| formula | system | theory | remark | result |
|---|---|---|---|---|
| gas-phase reaction SiH2Br2 → SiHBr2 + H | - | a collision-limit estimate on ωB97M-V//PBE0-D3(BJ) | not checked against measurements | upper limit of log10 k∞ (k∞ in s⁻¹) at 200 °C -24.5; upper limit of log10 k∞ (k∞ in s⁻¹) at 300 °C -17.2; upper limit of log10 k∞ (k∞ in s⁻¹) at 400 °C -12.1 |
| reduced-density amorphous InGaZnO₄ (ρ = 5.24 g cm⁻³) | Zn atom (with a share of the trapped electrons; neighbours O at 2.00, 2.07 and 2.14 Å; nearest metal Ga at 2.55 Å; 1.75 Å from the defect) at an O vacancy (charge 0; the missing O was bonded to 1 Ga and 2 Zn; nearest metals Ga at 1.6 Å, Zn at 1.7 Å, Zn at 2.1 Å, Zn at 2.9 Å and Ga at 3.0 Å) | r2SCAN ΔSCF | not checked against measurements; a learned potential made the glass; includes a lasting rearrangement of the glass | Zn 2p core-level shift (CLS) from the mean Zn binding energy in the pristine film -0.01 eV |
| thermal ALD of Rh on the Rh(211) surface from alternating pulses of [RhCl(CO)₂]2 and H₂O | doses: 10 Pa for 2 s then 100 Pa for 10 s, with 5 s purges | a mean-field microkinetic model on optB88-vdW//rev-vdW-DF2 (worse than guessing on published processes) | this model missed its lab check; every site acts as a step edge in the model; the model has no sink for the precursor's carbon, so any that stays limits growth; near this end, growth may be false, as it's under a layer whose volatility is assumed | ALD window lower temperature limit, 50–400 °C scan 175 °C |
| bare Cu(111) | reaction [C4H9S]* + Hf(OtBu)4 → OtBu* + [C4H9S]Hf(OtBu)3* (Hf(OtBu)4 = tetrakis(tert-butoxo)hafnium) at a full inhibitor layer of butanethiol (bound by BuSH → C4H9S* + ½ H2; 6.1 per nm²), less one molecule per cell,, 1.48 nm² cell, gas at 10 Pa | transition-state theory on optB88-vdW//r2SCAN+rVV10 | not checked against measurements; a higher saddle may lie on the way; a product has no bond to the surface, and might desorb; a surface atom is drawn up, over an unknown barrier; an inhibitor lifts off the surface, over an unknown barrier; an unconfirmed saddle; the product can fall back, so it assumes a further step that takes 1 s; the separated products may be too high; with estimated vibrations | log10 of the net rate per site in s⁻¹ at 150 °C, ignoring competing reactions -29.9; log10 of the net rate per site in s⁻¹ at 250 °C, ignoring competing reactions -27.7; log10 of the net rate per site in s⁻¹ at 350 °C, ignoring competing reactions -26.3 |